With r²SCAN+SOC, we obtain for valence-band holes in skutterudite RhSb$_{3}$ (remark: The undoped crystal's own electrons and holes change the coefficient by 10 μV/K or more up to 10¹⁸ per cm³ at 300 K, up to 10¹⁹ at 600 K and up to 10¹⁹ at 900 K, and the second set's often at heavier doping and lower temperature too. Those values hang on the gap, and on giving electrons and holes the same relaxation time. HSE06 gives these bands a gap of 0.09 eV) a maximum PF/τ at 300 K of 0.81 ×10¹⁰ W/(m K² s), a maximum PF/τ at 600 K of 3.0 ×10¹⁰ W/(m K² s) and a maximum PF/τ at 900 K of 9.4 ×10¹⁰ W/(m K² s). Calculations on valence-band holes in orthorhombic Ga$_{4}$BiAs$_{3}$ (Amm2, orthorhombic) with r²SCAN+SOC (remark: The undoped crystal's own electrons and holes change the coefficient by 10 μV/K or more up to 10¹⁹ per cm³ at 300 K, up to 10²⁰ at 600 K and up to 10²⁰ at 900 K, and the second set's often at heavier doping and lower temperature too. Those values, of which some even have their sign reversed, hang on the overlap, and on giving electrons and holes the same relaxation time. r2SCAN can close a real gap. HSE06 gives these bands a gap of 0.04 eV) yield a largest ratio of power factor to scattering time at 300 K with a thermopower of at least 100 μV/K in magnitude of 5.2 ×10¹⁰ W/(m K² s) and a largest ratio of power factor to scattering time at 600 K with a thermopower of at least 100 μV/K in magnitude of 9.3 ×10¹⁰ W/(m K² s). With r²SCAN+SOC, we obtain for holes in wurtzite GaP (P63mc) a largest ratio of power factor to scattering time at 600 K with a thermopower of at least 100 μV/K in magnitude of 21 ×10¹⁰ W/(m K² s). With HSE06+SOC, we obtain for valence-band holes in monoclinic Sn$_{2}$SeS$_{3}$ (Cm, monoclinic) a maximum PF/τ at 300 K of 19 ×10¹⁰ W/(m K² s), a maximum PF/τ at 600 K of 34 ×10¹⁰ W/(m K² s) and a maximum PF/τ at 900 K of 50 ×10¹⁰ W/(m K² s). With HSE06+SOC, we obtain for n-type carriers in cubic Mg$_{3}$ZnO$_{4}$ (Pm$\bar{3}$m, cubic) a maximum PF/τ at 300 K of 2.3 ×10¹⁰ W/(m K² s), a maximum PF/τ at 600 K of 6.4 ×10¹⁰ W/(m K² s) and a maximum PF/τ at 900 K of 12 ×10¹⁰ W/(m K² s). Calculations on n-type carriers in orthorhombic BaCaZnSb$_{2}$ (Cmc2$_{1}$, orthorhombic) with HSE06+SOC yield a maximum PF/τ at 300 K of 3.6 ×10¹⁰ W/(m K² s), a maximum PF/τ at 600 K of 9.9 ×10¹⁰ W/(m K² s) and a maximum PF/τ at 900 K of 18 ×10¹⁰ W/(m K² s). Calculations on valence-band holes in orthorhombic NaIO$_{3}$ (Pnma, orthorhombic) with r²SCAN+SOC yield a maximum PF/τ at 300 K of 11 ×10¹⁰ W/(m K² s), a maximum PF/τ at 600 K of 21 ×10¹⁰ W/(m K² s) and a maximum PF/τ at 900 K of 25 ×10¹⁰ W/(m K² s). Calculations on valence-band holes in orthorhombic Ba$_{4}$SeS$_{3}$ (Cmmm, orthorhombic) with r²SCAN+SOC yield a maximum PF/τ at 300 K of 23 ×10¹⁰ W/(m K² s), a maximum PF/τ at 600 K of 56 ×10¹⁰ W/(m K² s) and a maximum PF/τ at 900 K of 76 ×10¹⁰ W/(m K² s).